HfSSe [P3m1], sheet, 1 layer
functional: PBE0@PBE
theoretical band gap: 2.2 eV

ZrO2 [P42/nmc], (100) surface, 9.0 Å film
functional: DFT (r2SCAN)
ionization energy: 5.3 eV